Simulation summary

Q: What does G0W0@ωB97X-D3(BJ)//ωB97X-D3(BJ) give for gaseous Zr(NH2)(NMe2)2 (name: amidobis(dimethylamido)zirconium) (remark: not checked against measurements)?
A: The binding energy of occupied level 13, counted from the highest, with levels of like energy grouped is 15.7 eV, the binding energy of occupied level 14, counted from the highest, with levels of like energy grouped is 15.8 eV, the binding energy of occupied level 15, counted from the highest, with levels of like energy grouped is 19.7 eV, the binding energy of occupied level 16, counted from the highest, with levels of like energy grouped is 22.8 eV, the binding energy of occupied level 17, counted from the highest, with levels of like energy grouped is 25.1 eV and the binding energy of occupied level 18, counted from the highest, with levels of like energy grouped is 26.9 eV.

Q: What does a mean-field microkinetic model on r²SCAN+rVV10//rev-vdW-DF2 (worse than guessing on published processes) give for thermal atomic layer deposition of tungsten on W(110) from alternating pulses of WCl6 and AlH3(N(CH3)3) (doses: 10 Pa for 2 s then 100 Pa for 10 s, with 5 s purges) (remark: this model missed its lab check; some by-products' volatility is assumed; saturation is unsure, as dense layers rebuild the surface; no growth of W; that may be false, as this functional puts deposition too far uphill)?
A: The net growth per cycle (GPC) of W at 100 °C is 0.00 atoms/nm².

Task: estimate the RPBE on rescaled r²SCAN geometries result for a free-standing 1.48 nm thick (0001) film of VSi2 (P6222) (7 atomic layers) (remark: not checked against measurements).
Answer: excess energy with respect to bulk at 0 K 0.209 eV atom⁻¹ and excess energy normalized by the nominal surface area at 0 K 1.93 J/m2

Q: What does detailed balance with unit sticking on RPBE//rev-vdW-DF2 give for ZrI4 adsorbed on Al-terminated D023-ZrAl3(110) (remark: the same calculation in rev-vdW-DF2 missed its lab check on binding energies)?
A: The log10 of the desorption rate constant in s⁻¹ at 200 °C is 5.2, the log10 of the desorption rate constant in s⁻¹ at 300 °C is 7.3 and the log10 of the desorption rate constant in s⁻¹ at 400 °C is 8.8.

Task: estimate the harmonic transition-state theory on rev-vdW-DF2 result for CH3CH2CHC(ads) → CH3CHCHC(ads) + H(ads) on HfSi(210) (Si termination, b < c < a setting) (remark: this method missed its lab check on barriers).
Answer: log10 of the forward rate constant in s⁻¹ at 200 °C 8.5, log10 of the forward rate constant in s⁻¹ at 300 °C 9.2, log10 of the forward rate constant in s⁻¹ at 400 °C 9.8 and log10 of the reverse rate constant in s⁻¹ at 300 °C, per site at unit coverages 8.5

Q: What does LAK on r²SCAN+rVV10 geometries give for γ-InSe (R3m) with 2 % of the In atoms substituted by Sn, i.e. 3.4×10²⁰ Sn per cm³ (bulk layered crystal, periodic array of neutral dopants, site beside 3 Se and 1 In (in its layer's upper half, along z), at the undoped r2SCAN+rVV10 lattice, site symmetry m, no spin-orbit coupling) (remark: not checked against measurements; another form is close in energy, and other methods may prefer it)?
A: The total magnetic moment per dopant is 1 μ_B, the local magnetic moment of Sn is 0.10 μ_B and the magnetic moment on the atoms neighboring Sn is 0.36 μ_B.

Q: What does ωB97M-V//r²SCAN+rVV10 give for the reaction HfBr3* + F* + HBr(g) → HfBr4* + HF(g) at a top Hf atom (originally bonded to 6 F) on a-HfOF2 (1.39 nm² surface cell) (remark: not checked against measurements; a state may be metastable; one site of one small amorphous model)?
A: The ligand uptake energy (negative = exothermic) is 0.57 eV.

Task: estimate the PBEsol ΔSCF on r²SCAN geometries result for a defect pair of Be on the In site and S on the P site in zincblende indium phosphide (F-43m) (charge 0, atom: In with 3 P at 2.54 to 2.56 Å and 1 S at 2.64 Å, 2.6 Å from the defect) (remark: such values missed their lab check, which had only other elements; one k-point can split like atoms by about 0.3 eV).
Answer: In 3d core-level shift (CLS) referenced to the ideal bulk crystal 0.30 eV

Q: What does r²SCAN+rVV10//rev-vdW-DF2 give for bond scission H2O* → OH* + H* on Mo(110) bearing 1.1 coadsorbed toluene per nm² (surface cell area 1.75 nm²) (remark: the same calculation in rev-vdW-DF2 missed its lab check on clean surfaces' barriers; any barrier to entering the layer is left out)?
A: The apparent activation energy relative to the gas-phase reactant is -0.35 eV.

Q: What does HSE06 give for a Ge vacancy near the interface of pseudomorphic Si on Si0.75Ge0.25(001) (depth in Si0.75Ge0.25 = 7.5 Å relative to interface 1, first-shell neighbours 2×Ge, 2×Si) (remark: one site in one model; includes a wider rearrangement of the stack; this method missed its lab check)?
A: The ET,vert(0→-1) − EV(Si0.75Ge0.25) is 0.64 eV, the structural relaxation energy after vertical charging, q = 0 to q = -1 is 0.15 eV, the ET,vert(-1→0) − EV(Si0.75Ge0.25) is 0.37 eV, the structural relaxation energy after vertical charging, q = -1 to q = 0 is 0.12 eV and the mass-weighted displacement ΔQ between charge states 0 and -1 is 3.2 amu^½ Å.

Q: What does HSE06 on r²SCAN geometries give for an O atom (bonded to 3 Ga; 3.19 Å from the defect) at an O vacancy (charge 0; the missing O was bonded to 3 Ga; nearest metals Ga at 2.1 Å, Ga at 2.1 Å, Ga at 2.3 Å, Ga at 3.0 Å and Ga at 3.2 Å) in a-Ga2O3 (remark: such values missed their lab check; a learned potential made the glass)?
A: The NQCC C_Q for ¹⁷O is 5.69 MHz.

Q: What does r²SCAN+rVV10 give for a surface Pt atom (bonded to 2 H and 9 Pt; 0.1 Å above the adsorbate-free surface's top heavy atom) beside reacted SiH4 (split into SiH (on Pt) and 3 × H (on Pt)) on clean Pt(111) (adsorbed at a surface density of 0.94 × 10¹⁴ per cm²) (remark: other products may be lower)?
A: The smallest bond length d(Pt–H) is 1.86 Å, the d_max(Pt–H) is 1.87 Å, the shortest Pt–Pt bond length is 2.73 Å and the longest Pt–Pt bond length is 2.87 Å.

Task: estimate the r²SCAN+rVV10 result for one Pb atom on a free-standing pristine PtS2 monolayer with the octahedral 1T structure (landing site, 48 atoms in the sheet supercell) (remark: the spin state depends on the k-mesh).
Answer: energy of the highest occupied state referenced to the atom-side vacuum level -4.74 eV and E_LUMO vs. vacuum level on the side with the atom -4.18 eV

Q: What does r2SCAN give for an O atom (bonded to 1 In and 3 Zn; 3.29 Å from the defect) at an O vacancy (charge 0; the missing O was bonded to 1 In and 2 Zn; nearest metals Zn at 1.6 Å, Zn at 1.7 Å, In at 1.8 Å, Zn at 2.8 Å and In at 3.0 Å) in a-InGaZnO (In:Ga:Zn = 1:1:4) (remark: such values missed their lab check; a learned potential made the glass)?
A: The NQCC C_Q for ¹⁷O is -1.26 MHz and the η (EFG) is 0.61.

Q: What does RPBE//rev-vdW-DF2 give for the reaction Al(Me-amd)(C2H5)* → Al(Me-amd)* + C2H5* on Al-terminated NiAl(100) (Me-amd: N,N'-dimethylacetamidinate) (remark: the barrier may be too low, as DFT didn't follow the whole path)?
A: The activation energy from the adsorbed reactant is 1.31 eV.

Q: What does r2SCAN give for Nb on Hf's site next to Y on Hf's site in monoclinic HfO2 (P21/c) (in its lowest form at each charge) (remark: the supercell may bias an open shell's anisotropy; not checked against measurements)?
A: The lowest principal value of the defect elastic dipole, q = -1, Fermi energy at the valence-band maximum (expansion positive) is 5.0 eV, the median eigenvalue of Pij for q = -1 and EF = Ev (positive = lattice expansion) is 7.1 eV and the maximum principal elastic dipole, charge -1, EF − E_VBM = 0 (positive for expansion) is 10.9 eV.

Task: estimate the r2SCAN result for an O atom (bonded to 3 In and 1 Ga; to 2 In and 1 Ga without the defect; 2.89 Å from the defect) at interstitial H (charge -1; as a hydroxyl; nearest metals In at 2.5 Å, In at 2.5 Å, Ga at 2.5 Å, Ga at 2.6 Å and In at 2.6 Å) in In-Ga-O in the amorphous phase (In:Ga at. ratio 1:2) (remark: not checked against measurements; a learned potential made the glass; metals trap two of the electrons, and in HSE06 such forms are almost never as stable as charge +1; without the cell's charged background, about 0.2 eV higher per unit of positive charge; with the core hole its sign may differ).
Answer: O 1s binding energy shift without final-state effects, relative to the O average in the defect-free film -0.54 eV and initial-state O 1s core-level binding energy shift relative to the same atom in the defect-free structure 0.09 eV

Q: What does HSE06 on r²SCAN geometries give for Zn2SnO4 (P4122) with Ge replacing 12.5% of the Sn atoms, i.e. 1.5×10²¹ Ge atoms per cm³ (neutral dopants in a periodic supercell, undoped r2SCAN lattice parameters, without SOC) (remark: not checked against measurements)?
A: The M_rms·V_cell for dopant scattering of electrons (q = 0.81 Å⁻¹, states 1.69 eV from Ec) is 17 eV Å³.

Task: estimate the HSE06 on r²SCAN geometries result for a Ga atom (bonded to 5 O; 3.76 Å from the defect) at an O vacancy holding one H (charge -1; as H on metal; the missing O was bonded to 3 In and 1 Ga; nearest metals Ga at 1.5 Å, In at 2.4 Å, In at 2.4 Å, In at 2.5 Å and Ga at 3.6 Å) in In-Ga-O in the amorphous phase (In:Ga at. ratio 1:1) (remark: such values missed their lab check; a learned potential made the glass; it may ionize in a larger cell; metals trap two of the electrons, and in HSE06 such forms are almost never as stable as charge +1).
Answer: ⁷¹Ga C_Q -21.4 MHz

Task: estimate the LAK on r²SCAN geometries result for an O atom (neighbours In at 2.03 Å (which has 4 O), In at 2.18 Å (5 O), In at 2.20 Å (5 O); 2.93 Å from the defect) at an O vacancy (charge +1; the missing O was bonded to 2 In and 1 Ga; nearest metals Ga at 1.7 Å, In at 2.3 Å, In at 2.4 Å, In at 3.1 Å and Ga at 3.5 Å) in amorphous In-Ga oxide (In:Ga = 3:1) (remark: not checked against measurements; a learned potential made the glass; this form is never the stable one in HSE06).
Answer: ¹⁷O isotropic hyperfine coupling constant -37.3 MHz, smallest-magnitude principal value of the ¹⁷O hyperfine tensor -26.7 MHz, ¹⁷O hyperfine coupling Ayy (intermediate-magnitude principal value) -27.0 MHz and oxygen-17 principal hyperfine parameter A of largest magnitude -58.3 MHz

Q: What does RPBE//rev-vdW-DF2 give for the reaction CH3CH* → CH3* + CH* on Al/Cu-terminated θ-CuAl2(101) (remark: not checked against measurements)?
A: The reaction energy with each species adsorbed separately is 0.27 eV.

Task: estimate the HSE06 result for near-interface H interstitial in the o-HfO2(100)/a-SiO2 stack (6.1 Å inside o-HfO2 from interface #2, 1 O neighbours at charge +1, 2 Hf neighbours at charge -1) (remark: one site in one model; its depth differs with its charge).
Answer: total spin magnetisation in charge state +1 0.00 μ_B, shortest bond distance from the H atom, to a neighbouring O, charge state +1 0.969 Å and IAO partial charge on H (charge state +1) 0.36 e

Q: What does LAK on r²SCAN geometries give for a Ga atom (bonded to 4 O; 3.27 Å from the defect) at an O vacancy holding two H (charge +2; as one H on metal and a hydroxyl; the missing O was bonded to 2 In and 2 Zn; nearest metals Zn at 1.9 Å, In at 2.2 Å, In at 2.5 Å, Zn at 2.6 Å and Ga at 3.3 Å) in a-InGaZnO (In:Ga:Zn = 1:1:2) (remark: such values missed their lab check; a learned potential made the glass)?
A: The ⁷¹Ga C_Q is 14.7 MHz.

Task: estimate the rev-vdW-DF2 result for solid Os(cod)(C7H5F3) (C7H5F3 has SMILES FC(F)(F)c1ccccc1) (molecular crystal, space group P212121, 4 formula units per primitive cell, hypothetical packing copied from the Ru analogue).
Answer: mean distance between bonded osmium and carbon atoms 2.217 Å, shortest intermolecular d(C···H) 2.50 Å, shortest intermolecular d(H···H) 2.17 Å, shortest intermolecular d(F···H) 2.50 Å and shortest intermolecular d(Os···C) 4.25 Å

Task: estimate the PBEsol on r²SCAN+rVV10 geometries result for an unsupported (110) slab of rutile TiO2 (space group P42/mnm) containing 6 cation layers ((2×1) slab cell, clean, 2 Sc-for-Ti substitution and 1 V_O per 38 Å² surface unit cell, dopants in the surface cation plane) (remark: the same calculation in r2SCAN+rVV10 missed its lab check).
Answer: segregation energy from the film center, negative if favorable -0.301 eV per Sc

Q: What does DD-PBE0 on HSE06 geometries give for interstitial Ag in alpha-gallium nitride (charge +2, spin 1/2, about Cs symmetry, nucleus: Ga with 4 N at 1.88 to 2.03 Å and 1 Ag at 2.53 Å, 4.24 Å from the atom with the most spin, mean of 2 alike)?
A: The ⁶⁹Ga quadrupole coupling constant is -31.3 MHz and the Voronoi spin population of the atom is 0.000 electrons.

Task: estimate the r2SCAN result for an O atom (bonded to 4 In; 3.03 Å from the defect) at interstitial H (charge -1; as a hydroxyl; nearest metals In at 2.5 Å, In at 2.7 Å, In at 2.8 Å, In at 2.9 Å and In at 2.9 Å) in a-In2O3 (remark: such values missed their lab check; a learned potential made the glass; it may ionize in a larger cell; metals trap two of the electrons, and in HSE06 such forms are almost never as stable as charge +1; includes a lasting rearrangement of the glass).
Answer: NQCC C_Q for ¹⁷O 1.40 MHz and η (EFG) 0.52

Q: What does optB88-vdW//rev-vdW-DF2 give for the reaction HfH(cyclo[CCHCHCHCH])Cl* → HfH(cyclo[CCHCHCHCH])* + Cl* on Hf/N-terminated HfN(100) (remark: the same calculation in rev-vdW-DF2 missed its lab check)?
A: The activation energy from the adsorbed reactant is 1.01 eV.

Task: estimate the RPBE on r²SCAN geometries result for Pt on the C site in zirconium carbide (Fm-3m) (remark: not checked against measurements).
Answer: defect formation energy of dissolved Pt, carbon chemical potential from diamond, Pt from its bulk 3.23 eV

Task: estimate the HSE06 result for interstitial H next to interstitial H in ZrSiO4 (I41/amd) (charge -1, spin 1/2, about C1 symmetry, nucleus: H with 1 H at 0.74 Å and 1 Zr at 2.29 Å, part of the defect, 2.74 Å from the atom with the most spin) (remark: this charge is never the stable one).
Answer: A_iso(¹H) 19.0 MHz, ¹H anisotropic hyperfine constant b (A∥ = a + 2b) -3.68 MHz, Voronoi spin population of the atom 0.030 electrons and net s-electron spin within the atom's projector augmented-wave sphere 0.005 electrons

Task: estimate the r²SCAN+rVV10 result for a surface Ta atom (bonded to 5 N, and to As of the adsorbate; 0.6 Å below the adsorbate-free surface's top heavy atom) beside intact adsorbed AsH3 on TaN(100) (cubic, clean, distorted) (adsorbed at a surface density of 0.65 × 10¹⁴ per cm²) (remark: the thin slab distorts; the surface is metastable, as it has a lower form; at best metastable, as a reacted form is lower).
Answer: smallest bond length d(Ta–N) 2.20 Å, d_max(Ta–N) 2.31 Å and Ta–As bond length to the adsorbate 2.71 Å

Task: estimate the rev-vdW-DF2 result for the surface reaction AlH(CH3)2F_ads → AlH(CH3)2_ads + F_ads on RuAl(110), Al/Ru termination (remark: this method missed its lab check; the barrier may be too low, as DFT didn't follow the whole path).
Answer: activation energy from the adsorbed reactant 0.77 eV